Calculated properties

PBEsol gives iron(II) diphosphate [C2/m, #12] a largest spin moment on one atom of 3.482 μB.